Simulation summary

Q: What does rev-vdW-DF2 give for CF3 adsorbed on Ru(0001)?
A: The net Bader charge on the adsorbate is -0.49 e, the work function change on adsorption (one adsorbate per 1.02 nm²) is 0.31 eV and the highest harmonic wavenumber of the adsorbate is 1026 cm-1.